| Crystal | Space group | Case | Theory | Remark | A<sub>iso</sub>(⁶⁹Ga) [MHz] | Anisotropic part (A∥ − a<sub>iso</sub>)/2 of the ⁶⁹Ga hyperfine interaction [MHz] |
|---|---|---|---|---|---|---|
| wurtzite gallium(III) nitride | P6<sub>3</sub>mc | Be-on-Ga substitution complexed with a Ca-on-Ga substitution (BeGa–CaGa), charge -1, spin 1/2, about C1 symmetry, nucleus: Ga with 4 N at 1.94 to 1.96 Å, 4.46 Å from the atom with the most spin | HSE06 | the isotropic part lacks core polarization | 22.0 | 6.85 |